Calculated properties

gas-phase Ge(NH$_2$)$_3$ fragmentation yielding Ge(NH$_2$)$_2$ and NH$_2$ was studied in r²SCAN-D4//ωB97X-D3(BJ) (remark: not checked against measurements), where its D_0 equals 1.49 eV.
the gas-phase dissociation InH2(NiPr2) → InH2 + NiPr2 was studied in PBE0-D3(BJ)//ωB97X-D3(BJ) (remark: not checked against measurements), where its D_0 equals 2.53 eV.
the reaction HfH$_2$F$_2$(g) → HfH$_2$F(g) + F(g) was studied in PBE0-D3(BJ)//ωB97X-D3(BJ) (remark: not checked against measurements; a structure keeps a stray imaginary mode), where its D_0 equals 7.10 eV.
Within CCSD(T)//ωB97X-D3(BJ), gas-phase MoO(OH)$_2$ fragmentation yielding MoO(OH) and OH (remark: not checked against measurements; some of this molecule's thresholds have a large triples correction; a ground state's spin is unsure) is found to have a D_0 of 4.36 eV.
the gas-phase dissociation SiH(NsBu2) → SiH + NsBu2 was studied in r²SCAN-D4//ωB97X-D3(BJ) (remark: not checked against measurements), where its D_0 equals 3.74 eV.
Within CCSD(T)//ωB97X-D3(BJ), gas-phase TaO$_2$(OH) fragmentation yielding TaO$_2$ and OH (remark: not checked against measurements) is found to have a D_0 of 4.92 eV.
Within B2GP-PLYP-D3(BJ)//ωB97X-D3(BJ), the gas-phase dissociation Zn(CH2tBu)Cl → Zn(CH2tBu) + Cl (remark: not checked against measurements) is found to have a D_0 of 4.61 eV.
the gas-phase dissociation Si5H12 → Si(SiH3)3 + SiH3 was studied in PBE0-D3(BJ)//ωB97X-D3(BJ) (remark: not checked against measurements), where its D_0 equals 3.06 eV.
Within B2GP-PLYP-D3(BJ)//ωB97X-D3(BJ), the gas-phase dissociation Mo(NtBu)Cl2 → MoCl2 + NtBu (remark: not checked against measurements) is found to have a D_0 of 5.29 eV.
Within CCSD(T)//ωB97X-D3(BJ), the reaction ReOCl$_3$(g) → ReCl$_3$(g) + O(g) (remark: not checked against measurements; some of this molecule's thresholds have a large triples correction) is found to have a D_0 of 6.29 eV.
Within B2GP-PLYP-D3(BJ)//ωB97X-D3(BJ), the reaction RhH(CO)(g) → Rh(CO)(g) + H(g) (remark: not checked against measurements) is found to have a D_0 of 2.73 eV.
the gas-phase dissociation BCl(OH2) → B(OH2) + Cl was studied in r²SCAN-D4//ωB97X-D3(BJ) (remark: not checked against measurements), where its D_0 equals 5.00 eV.
gas-phase Ru(PF$_3$)$_4$ fragmentation yielding Ru(PF$_3$)$_3$ and PF$_3$ was studied in r²SCAN-D4//ωB97X-D3(BJ) (remark: not checked against measurements; a ground state's spin is unsure), where its D_0 equals 1.93 eV.
the gas-phase dissociation Ru(CO)(CNMe) → Ru(CO) + CNMe (CNMe: methyl isocyanide) was studied in B2GP-PLYP-D3(BJ)//ωB97X-D3(BJ) (remark: not checked against measurements; a ground state's spin is unsure), where its D_0 equals 2.17 eV.
Within PBE0-D3(BJ)//ωB97X-D3(BJ), the gas-phase dissociation SnHMe → SnMe + H (remark: not checked against measurements) is found to have a D_0 of 2.50 eV.
Within r²SCAN-D4//ωB97X-D3(BJ), the gas-phase dissociation Hf(OH)4 → Hf(OH)3 + OH (remark: not checked against measurements) is found to have a D_0 of 5.50 eV.
the gas-phase dissociation acnac → CH3C(O)CHC(CH3)N + CH3 (parent molecule: the neutral radical of the 4-methylamino-3-penten-2-onato ligand) was studied in r²SCAN-D4//ωB97X-D3(BJ) (remark: not checked against measurements), where its D_0 equals 2.78 eV.
the splitting of a free WO2H2 molecule into neutral W(O)H2 and O fragments was studied in ωB97M-V//ωB97X-D3(BJ) (remark: not checked against measurements), where its D_0 equals 7.30 eV.
the reaction TiF$_3$Cl(g) → TiF$_2$Cl(g) + F(g) was studied in r²SCAN-D4//ωB97X-D3(BJ) (remark: not checked against measurements), where its D_0 equals 5.91 eV.
Within CCSD(T)//ωB97X-D3(BJ), the gas-phase dissociation BiMe → Bi + CH3 (remark: not checked against measurements) is found to have a D_0 of 1.65 eV.
Within r²SCAN-D4//ωB97X-D3(BJ), the gas-phase dissociation ZnMe2(thf) → ZnMe2 + THF (thf: tetrahydrofuran) (remark: not checked against measurements) is found to have a D_0 of 0.28 eV.
Within r²SCAN-D4//ωB97X-D3(BJ), the reaction RuOF$_3$(g) → RuOF$_2$(g) + F(g) (remark: not checked against measurements) is found to have a D_0 of 3.48 eV.
Zn(OAc) → Zn + OAc (gas phase) was studied in B2GP-PLYP-D3(BJ)//ωB97X-D3(BJ) (remark: not checked against measurements), where its D_0 equals 2.05 eV.
Within B2GP-PLYP-D3(BJ)//ωB97X-D3(BJ), the gas-phase dissociation RuF3(OH) → RuF3 + OH (remark: not checked against measurements; a ground state's spin is unsure) is found to have a D_0 of 2.75 eV.
the gas-phase dissociation nHexNH2 → CH3CH2CH2CH2CH2 + CH2NH2 (parent molecule: hexylamine) was studied in r²SCAN-D4//ωB97X-D3(BJ) (remark: not checked against measurements), where its D_0 equals 3.07 eV.
Within CCSD(T)//ωB97X-D3(BJ), the reaction BFBr(g) → BBr(g) + F(g) (remark: not checked against measurements) is found to have a D_0 of 5.35 eV.
Within ωB97M-V//ωB97X-D3(BJ), the gas-phase dissociation AlMe2(CH2Ph) → AlMe2 + CH2Ph (remark: not checked against measurements) is found to have a D_0 of 3.14 eV.
Within ωB97M-V//ωB97X-D3(BJ), the gas-phase dissociation (CH2SiH2)2 → C2H7Si2 (SMILES [CH]1[SiH2]C[SiH2]1) + H (parent molecule: 1,3-disilacyclobutane) (remark: not checked against measurements) is found to have a D_0 of 4.19 eV.
Within CCSD(T)//ωB97X-D3(BJ), the gas-phase dissociation CF3C≡CF → CF3CC + F (parent molecule: tetrafluoropropyne) (remark: not checked against measurements) is found to have a D_0 of 5.59 eV.
Ga(OSiH$_3$) → Ga + SiH$_3$O (gas phase) was studied in r²SCAN-D4//ωB97X-D3(BJ) (remark: not checked against measurements), where its D_0 equals 4.90 eV.
Within ωB97M-V//ωB97X-D3(BJ), gas-phase AlH$_3$(CO) fragmentation yielding AlH$_3$ and CO (remark: not checked against measurements) is found to have a D_0 of 0.39 eV.
Within ωB97M-V//ωB97X-D3(BJ), the removal of CO from gaseous Mo(CO)5(OH2) to leave Mo(CO)4(OH2) (remark: not checked against measurements) is found to have a D_0 of 1.35 eV.